Relaxed structures from a DFT study of interstitial V at the perfect screw dislocation in Si (Fd-3m)

They can include metastable forms and reference structures, such as a clean host or a free molecule. Learned potentials proposed many of the starting structures, and made any amorphous part.

The defect in the dipole's cell (Si576V, charge -1, net moment 1 μB), relaxed in r2SCAN:
577
Lattice="20.3435 -18.8596 1.9249 19.8426 18.8596 -1.9245 0 0 15.3992" pbc="T T T"
Si 28.888 9.806 -0.95
Si 13.28 8.977 -0.699
Si 26.655 9.06 -0.734
Si 13.275 6.619 -0.629
Si 15.502 9.776 -0.557
Si 24.413 13.008 -0.575
Si 17.759 5.875 -0.462
Si 24.432 5.918 -0.524
Si 19.971 9.038 -0.493
Si 22.193 9.844 -0.533
Si 15.504 12.133 -0.529
Si 22.19 12.202 -0.485
Si 19.977 6.682 -0.448
Si 17.723 12.934 -0.449
Si 17.784 3.521 -0.319
Si 17.708 15.288 -0.319
Si 19.919 16.104 -0.295
Si 13.567 -0.456 0.05
Si 26.689 -0.361 0.04
Si 15.731 0.363 -0.027
Si 39.068 0.386 0.005
Si 19.857 18.456 -0.048
Si 5.6 0.443 0.08
Si 24.648 -3.502 0.396
Si 13.503 -2.815 0.362
Si 28.791 0.546 0.437
Si 5.489 2.788 0.358
Si 34.517 3.488 0.381
Si 26.868 -2.688 0.537
Si 32.298 2.68 0.513
Si 11.318 -3.705 0.646
Si 7.719 3.514 0.608
Si 11.305 -6.025 0.72
Si 7.711 5.89 0.701
Si 29.146 -6.643 0.826
Si 30.004 6.665 0.858
Si 30.014 9.023 0.931
Si 9.054 -6.693 1.046
Si 9.925 6.662 1.045
Si 9.924 9.029 0.961
Si 31.349 -5.831 1.149
Si 31.337 -3.432 1.205
Si 27.745 6.015 1.194
Si 12.155 9.789 1.173
Si 25.543 9.846 1.239
Si 12.202 2.679 1.348
Si 27.651 3.704 1.32
Si 14.405 5.848 1.34
Si 25.545 12.211 1.299
Si 6.767 -2.666 1.378
Si 16.629 6.644 1.437
Si 23.317 6.706 1.41
Si 16.626 9 1.382
Si 23.315 9.063 1.375
Si 18.846 9.805 1.43
Si 14.38 12.919 1.38
Si 4.549 -3.488 1.498
Si 33.586 -2.779 1.512
Si 14.421 3.489 1.491
Si 21.098 5.902 1.485
Si 18.841 12.16 1.469
Si 21.059 12.967 1.462
Si 10.285 -0.552 1.604
Si 18.905 2.734 1.641
Si 25.501 2.792 1.579
Si 21.114 3.546 1.623
Si 21.035 15.32 1.601
Si 33.52 -0.438 1.826
Si 23.327 -0.384 1.928
Si 2.203 0.417 1.905
Si 12.403 0.354 1.883
Si 18.983 0.384 1.906
Si 25.49 0.432 1.861
Si 35.732 0.367 1.919
Si 16.777 -0.433 1.956
Si 6.679 -0.34 2.026
Si 19.168 -16.122 2.182
Si 21.376 -15.304 2.203
Si 21.276 -3.542 2.21
Si 16.829 -2.787 2.188
Si 21.35 -12.949 2.333
Si 19.088 -6.701 2.339
Si 21.306 -5.894 2.349
Si 14.618 -3.594 2.292
Si 23.486 -2.725 2.256
Si 35.656 2.711 2.254
Si 4.365 3.576 2.285
Si 16.884 -12.215 2.373
Si 23.568 -12.145 2.408
Si 16.876 -9.86 2.425
Si 23.567 -9.787 2.44
Si 19.097 -9.056 2.381
Si 14.629 -5.949 2.422
Si 14.663 -13.017 2.467
Si 25.791 -6.623 2.512
Si 10.155 -2.776 2.514
Si 12.407 -9.098 2.625
Si 25.787 -8.978 2.576
Si 12.414 -6.748 2.632
Si 28.041 -3.482 2.577
Si 31.152 3.487 2.559
Si 28.027 -5.851 2.697
Si 8.816 2.868 2.654
Si 31.146 5.848 2.707
Si 8.712 0.561 2.931
Si 28.761 0.574 2.902
Si 28.888 9.829 2.908
Si 7.934 -5.871 3.037
Si 11.057 5.854 3.037
Si 32.498 -6.711 3.076
Si 28.891 2.886 3.107
Si 13.273 9.008 3.148
Si 7.947 -3.501 3.155
Si 30.252 -2.746 3.194
Si 11.062 3.487 3.182
Si 13.279 6.644 3.221
Si 26.644 6.738 3.169
Si 26.653 9.088 3.153
Si 24.425 5.938 3.34
Si 15.504 9.778 3.289
Si 22.19 9.837 3.314
Si 15.502 12.131 3.311
Si 24.411 12.996 3.264
Si 34.714 -3.586 3.425
Si 17.752 5.869 3.387
Si 19.972 6.677 3.399
Si 19.969 9.033 3.354
Si 22.188 12.194 3.362
Si 17.72 12.938 3.399
Si 36.929 -2.783 3.542
Si 3.401 -2.719 3.48
Si 15.557 2.7 3.475
Si 17.773 3.513 3.529
Si 24.409 3.585 3.49
Si 17.701 15.293 3.527
Si 22.212 2.768 3.582
Si 19.913 16.105 3.557
Si 3.248 -0.379 3.819
Si 36.899 -0.43 3.785
Si 26.734 -0.337 3.754
Si 15.603 0.357 3.831
Si 22.275 0.417 3.837
Si 39.1 0.386 3.836
Si 19.849 18.455 3.827
Si 13.379 -0.461 3.931
Si 20.09 -0.404 3.862
Si 5.412 0.436 3.898
Si 32.503 0.365 3.852
Si 22.5 -16.093 4.101
Si 18.032 -15.342 4.134
Si 17.948 -3.571 4.128
Si 20.158 -2.756 4.106
Si 30.383 -0.54 4.146
Si 24.631 -3.489 4.242
Si 13.49 -2.806 4.211
Si 5.477 2.795 4.209
Si 34.521 3.489 4.244
Si 18.009 -12.986 4.276
Si 24.688 -12.93 4.335
Si 20.229 -12.179 4.267
Si 20.221 -9.822 4.308
Si 15.754 -6.729 4.335
Si 22.436 -6.659 4.299
Si 17.971 -5.926 4.258
Si 13.535 -12.243 4.438
Si 15.755 -9.086 4.366
Si 22.443 -9.017 4.35
Si 24.657 -5.85 4.393
Si 26.849 -2.666 4.359
Si 32.298 2.686 4.391
Si 26.91 -12.147 4.505
Si 13.536 -9.891 4.504
Si 26.911 -9.792 4.516
Si 11.259 -3.529 4.461
Si 7.66 3.685 4.494
Si 11.266 -5.905 4.557
Si 7.669 6.004 4.567
Si 29.145 -6.68 4.683
Si 30.015 6.654 4.699
Si 29.139 -9.039 4.759
Si 9.928 9.026 4.814
Si 30.018 9.016 4.772
Si 9.05 -6.668 4.907
Si 9.921 6.669 4.891
Si 31.397 -6.011 5
Si 27.79 5.913 5.041
Si 31.413 -3.691 5.057
Si 27.789 3.55 5.129
Si 12.159 9.773 5.055
Si 25.525 9.88 5.097
Si 6.777 -2.7 5.199
Si 12.211 2.651 5.227
Si 14.403 5.841 5.189
Si 16.624 9.001 5.232
Si 23.307 9.071 5.231
Si 25.529 12.23 5.159
Si 14.389 12.897 5.233
Si 4.556 -3.506 5.336
Si 14.428 3.476 5.346
Si 21.088 5.909 5.338
Si 16.628 6.642 5.288
Si 23.305 6.716 5.267
Si 18.847 9.805 5.279
Si 18.844 12.162 5.316
Si 21.065 12.97 5.311
Si 33.603 -2.816 5.358
Si 25.566 2.796 5.395
Si 21.045 15.327 5.446
Si 8.694 0.533 5.452
Si 18.892 2.737 5.493
Si 21.098 3.555 5.48
Si 33.67 -0.46 5.672
Si 6.576 -0.374 5.732
Si 18.96 0.385 5.735
Si 25.648 0.45 5.677
Si 16.772 -0.435 5.761
Si 23.435 -0.371 5.771
Si 2.209 0.414 5.805
Si 35.836 0.358 5.761
Si 12.302 0.324 5.878
Si 19.169 -16.124 6.02
Si 21.38 -15.313 6.046
Si 16.823 -2.786 6.03
Si 14.613 -3.596 6.138
Si 21.284 -3.531 6.065
Si 23.498 -2.715 6.113
Si 35.68 2.698 6.097
Si 4.363 3.574 6.139
Si 21.354 -12.957 6.181
Si 16.883 -12.213 6.226
Si 19.098 -9.051 6.234
Si 19.091 -6.695 6.194
Si 21.31 -5.887 6.202
Si 14.662 -13.015 6.325
Si 23.573 -12.154 6.258
Si 16.877 -9.856 6.277
Si 23.564 -9.798 6.289
Si 14.631 -5.951 6.264
Si 12.406 -9.091 6.448
Si 25.791 -9.016 6.419
Si 12.408 -6.734 6.436
Si 25.783 -6.654 6.355
Si 28.001 -3.506 6.393
Si 8.822 2.756 6.363
Si 31.131 3.481 6.433
Si 28.008 -5.871 6.538
Si 10.165 -2.883 6.507
Si 30.361 -0.578 6.645
Si 31.138 5.848 6.562
Si 10.269 -0.577 6.782
Si 28.892 9.807 6.755
Si 7.919 -5.865 6.9
Si 30.25 -2.887 6.899
Si 11.04 5.849 6.883
Si 32.507 -6.736 6.979
Si 7.917 -3.5 7.037
Si 11.029 3.481 7.006
Si 26.644 6.737 6.969
Si 13.28 8.975 7.006
Si 26.652 9.082 6.976
Si 28.908 2.799 7.055
Si 13.276 6.618 7.072
Si 15.503 9.773 7.143
Si 24.413 13.009 7.13
Si 17.757 5.878 7.24
Si 24.431 5.934 7.18
Si 19.969 9.041 7.209
Si 22.191 9.846 7.171
Si 15.505 12.129 7.171
Si 22.189 12.204 7.217
Si 34.725 -3.616 7.269
Si 3.42 -2.722 7.322
Si 15.572 2.709 7.336
Si 24.444 3.58 7.315
Si 19.975 6.685 7.256
Si 17.724 12.931 7.25
Si 36.93 -2.792 7.399
Si 22.231 2.77 7.414
Si 17.781 3.524 7.388
Si 17.709 15.286 7.377
Si 19.92 16.103 7.403
Si 32.401 0.303 7.539
Si 22.271 0.417 7.647
Si 3.38 -0.378 7.68
Si 20.069 -0.403 7.692
Si 26.645 -0.368 7.7
Si 36.889 -0.443 7.667
Si 15.731 0.366 7.676
Si 39.076 0.382 7.7
Si 19.859 18.454 7.652
Si 13.568 -0.454 7.752
Si 5.603 0.442 7.78
Si 28.758 0.579 7.902
Si 22.497 -16.092 7.957
Si 18.047 -15.34 7.979
Si 17.94 -3.566 7.976
Si 20.15 -2.753 7.953
Si 18.014 -12.987 8.124
Si 20.232 -12.18 8.113
Si 22.435 -6.664 8.149
Si 17.965 -5.922 8.108
Si 24.637 -3.504 8.092
Si 13.504 -2.813 8.063
Si 5.489 2.786 8.058
Si 34.528 3.463 8.078
Si 24.69 -12.93 8.194
Si 20.222 -9.825 8.157
Si 15.751 -9.084 8.218
Si 22.443 -9.02 8.198
Si 15.746 -6.727 8.186
Si 24.658 -5.863 8.239
Si 26.858 -2.694 8.223
Si 32.315 2.618 8.198
Si 13.526 -12.232 8.29
Si 11.319 -3.703 8.347
Si 7.719 3.512 8.309
Si 26.904 -12.13 8.403
Si 13.524 -9.868 8.352
Si 26.906 -9.78 8.394
Si 11.307 -6.023 8.422
Si 7.71 5.887 8.403
Si 29.14 -6.677 8.528
Si 29.142 -9.038 8.612
Si 30.024 6.65 8.565
Si 30.024 9.015 8.633
Si 9.925 6.658 8.748
Si 9.924 9.023 8.667
Si 9.056 -6.691 8.75
Si 31.362 -5.928 8.859
Si 31.365 -3.565 8.913
Si 27.731 3.705 8.926
Si 27.761 6.022 8.882
Si 12.158 9.773 8.889
Si 12.2 2.68 9.05
Si 14.404 5.85 9.045
Si 25.544 9.847 8.951
Si 25.545 12.212 9.007
Si 6.766 -2.665 9.079
Si 16.627 6.647 9.139
Si 23.318 6.708 9.116
Si 16.623 9.003 9.087
Si 23.315 9.065 9.079
Si 18.844 9.807 9.133
Si 14.384 12.912 9.085
Si 4.548 -3.488 9.201
Si 33.6 -2.852 9.189
Si 25.553 2.796 9.249
Si 14.418 3.491 9.194
Si 21.099 5.904 9.188
Si 18.839 12.162 9.172
Si 21.057 12.968 9.165
Si 10.285 -0.551 9.305
Si 18.911 2.736 9.344
Si 21.123 3.548 9.327
Si 21.033 15.322 9.302
Si 33.512 -0.524 9.434
Si 25.494 0.44 9.544
Si 23.329 -0.38 9.622
Si 35.719 0.339 9.594
Si 2.205 0.417 9.604
Si 12.402 0.355 9.585
Si 18.983 0.386 9.613
Si 16.777 -0.432 9.66
Si 6.679 -0.339 9.728
Si 19.175 -16.126 9.866
Si 21.381 -15.306 9.896
Si 21.276 -3.54 9.91
Si 16.83 -2.786 9.89
Si 35.691 2.688 9.93
Si 21.349 -12.951 10.032
Si 19.087 -6.702 10.04
Si 21.306 -5.894 10.05
Si 14.619 -3.593 9.994
Si 23.487 -2.722 9.955
Si 4.365 3.577 9.984
Si 16.88 -12.225 10.073
Si 23.566 -12.148 10.108
Si 16.873 -9.866 10.125
Si 23.564 -9.791 10.14
Si 19.095 -9.059 10.082
Si 14.631 -5.948 10.123
Si 14.656 -13.034 10.164
Si 25.785 -6.632 10.21
Si 10.155 -2.775 10.215
Si 31.172 3.433 10.229
Si 12.413 -9.097 10.327
Si 25.783 -8.986 10.275
Si 12.416 -6.747 10.334
Si 28.013 -3.511 10.261
Si 28.022 -5.874 10.394
Si 28.76 0.53 10.369
Si 8.814 2.869 10.355
Si 31.152 5.811 10.424
Si 8.712 0.562 10.632
Si 28.892 9.82 10.607
Si 7.934 -5.87 10.739
Si 11.057 5.855 10.741
Si 32.506 -6.733 10.804
Si 28.869 2.863 10.763
Si 7.947 -3.5 10.857
Si 30.243 -2.858 10.85
Si 11.06 3.487 10.884
Si 13.279 6.643 10.929
Si 26.661 6.702 10.876
Si 13.274 9.007 10.862
Si 26.663 9.064 10.855
Si 24.434 5.928 11.039
Si 15.502 9.783 10.995
Si 22.189 9.838 11.017
Si 15.499 12.139 11.024
Si 24.409 12.998 10.967
Si 34.722 -3.594 11.132
Si 17.751 5.869 11.087
Si 19.971 6.677 11.101
Si 19.968 9.033 11.056
Si 22.187 12.195 11.063
Si 17.718 12.941 11.104
Si 36.934 -2.789 11.241
Si 3.399 -2.717 11.182
Si 15.558 2.699 11.175
Si 17.774 3.513 11.228
Si 24.454 3.575 11.179
Si 17.699 15.296 11.235
Si 22.242 2.765 11.274
Si 19.91 16.108 11.26
Si 26.774 -0.347 11.398
Si 3.246 -0.377 11.521
Si 36.884 -0.437 11.48
Si 32.585 0.28 11.458
Si 15.602 0.356 11.533
Si 22.296 0.414 11.543
Si 39.09 0.383 11.531
Si 19.839 18.458 11.527
Si 30.386 -0.628 11.565
Si 13.378 -0.461 11.632
Si 20.103 -0.404 11.564
Si 5.411 0.438 11.599
Si 22.5 -16.093 11.799
Si 18.056 -15.35 11.822
Si 17.95 -3.573 11.828
Si 20.162 -2.756 11.807
Si 24.637 -3.483 11.937
Si 13.489 -2.806 11.912
Si 32.488 2.582 11.947
Si 5.475 2.797 11.91
Si 34.627 3.49 11.932
Si 18.009 -12.993 11.975
Si 24.69 -12.928 12.035
Si 20.229 -12.181 11.967
Si 20.221 -9.823 12.009
Si 15.753 -6.734 12.035
Si 22.439 -6.657 11.999
Si 17.971 -5.928 11.959
Si 13.534 -12.26 12.138
Si 15.753 -9.093 12.067
Si 22.444 -9.016 12.05
Si 24.662 -5.845 12.092
Si 26.859 -2.666 12.054
Si 26.911 -12.144 12.206
Si 13.534 -9.902 12.205
Si 26.912 -9.788 12.218
Si 11.258 -3.531 12.161
Si 7.659 3.687 12.195
Si 11.266 -5.907 12.258
Si 7.671 6.008 12.268
Si 29.146 -6.672 12.389
V 30.342 1.65 12.372
Si 30.021 6.637 12.404
Si 29.141 -9.033 12.463
Si 9.928 9.035 12.518
Si 30.015 9.003 12.47
Si 9.05 -6.674 12.605
Si 9.922 6.675 12.593
Si 31.393 -5.986 12.711
Si 27.815 5.847 12.742
Si 31.414 -3.656 12.78
Si 12.154 9.795 12.761
Si 25.529 9.868 12.793
Si 6.776 -2.698 12.898
Si 12.211 2.65 12.926
Si 27.814 3.456 12.887
Si 14.404 5.837 12.891
Si 16.625 9.001 12.934
Si 23.31 9.064 12.928
Si 25.531 12.222 12.856
Si 14.383 12.92 12.944
Si 4.554 -3.504 13.037
Si 14.428 3.473 13.046
Si 21.091 5.904 13.035
Si 16.627 6.642 12.988
Si 23.309 6.707 12.964
Si 18.847 9.806 12.98
Si 18.844 12.163 13.018
Si 21.064 12.972 13.011
Si 33.613 -2.806 13.064
Si 25.573 2.767 13.107
Si 21.044 15.329 13.147
Si 8.693 0.534 13.153
Si 18.899 2.734 13.186
Si 21.109 3.549 13.17
Si 33.651 -0.453 13.402
Si 6.575 -0.373 13.432
Si 18.965 0.382 13.434
Si 25.714 0.428 13.374
Si 16.775 -0.437 13.46
Si 23.477 -0.378 13.468
Si 35.826 0.35 13.46
Si 2.202 0.417 13.504
Si 12.3 0.323 13.578
Si 19.174 -16.127 13.72
Si 21.384 -15.312 13.745
Si 16.823 -2.788 13.729
Si 14.613 -3.6 13.837
Si 21.29 -3.532 13.764
Si 23.508 -2.719 13.815
Si 35.698 2.689 13.824
Si 4.362 3.579 13.84
Si 21.357 -12.955 13.881
Si 16.884 -12.218 13.927
Si 19.098 -9.053 13.935
Si 19.092 -6.697 13.893
Si 21.312 -5.888 13.902
Si 14.657 -13.015 14.033
Si 23.577 -12.147 13.957
Si 16.876 -9.86 13.978
Si 23.572 -9.789 13.989
Si 14.628 -5.955 13.963
Si 12.402 -9.1 14.148
Si 25.8 -8.997 14.119
Si 12.406 -6.741 14.135
Si 25.8 -6.629 14.055
Si 28.031 -3.442 14.089
Si 8.822 2.757 14.062
Si 28.026 -5.822 14.236
Si 10.163 -2.884 14.206
Si 30.971 3.44 14.195
Si 31.101 5.809 14.275
Si 30.392 -0.288 14.372
Si 30.26 -2.671 14.546
Si 10.267 -0.577 14.482
Si 7.918 -5.866 14.596
Si 11.04 5.85 14.582
Si 32.497 -6.705 14.693
Si 7.916 -3.501 14.735
Si 11.029 3.481 14.704
Si 26.651 6.706 14.662
Si 28.849 2.755 14.928
Si 34.716 -3.586 14.994
Si 3.419 -2.719 15.023
Si 15.575 2.705 15.032
Si 24.434 3.563 15.018
Si 36.927 -2.783 15.106
Si 22.224 2.762 15.111
Si 22.288 0.409 15.339
Si 32.44 0.366 15.31
Si 3.376 -0.375 15.378
Si 20.079 -0.407 15.386
Si 36.878 -0.434 15.378
Si 22.494 -16.089 15.661
Si 18.058 -15.341 15.684
Si 17.94 -3.569 15.674
Si 20.152 -2.757 15.651
Si 18.016 -12.987 15.826
Si 20.233 -12.179 15.813
Si 22.439 -6.662 15.848
Si 17.961 -5.927 15.807
Si 24.693 -12.924 15.894
Si 20.224 -9.824 15.856
Si 15.742 -9.094 15.917
Si 22.445 -9.018 15.898
Si 15.741 -6.735 15.885
Si 24.661 -5.858 15.94
Si 13.498 -12.258 15.998
Si 26.907 -12.12 16.102
Si 13.512 -9.887 16.051
Si 26.912 -9.767 16.093
Si 29.146 -9.013 16.31
